[r2SCAN+rVV10] clean α-Al2O3(0001) surface with an adsorbed Cu_5 cluster, most stable cluster geometry obtained, surface reaction not included (remark: this method missed its lab check; the flat form isn't level): energy released per atom when isolated adatoms aggregate into the cluster (positive if exothermic) = 1.34 eV, binding energy of one atom to the rest of the adsorbed cluster, relative to an isolated adatom (positive if bound) = 1.77 eV, E_f/atom, referenced to the bulk metal = 1.39 eV, E_b = (E_slab + n E_atom − E_cluster/slab)/n = 2.75 eV, energy to split into supported clusters of 3 and 2 atoms = 1.69 eV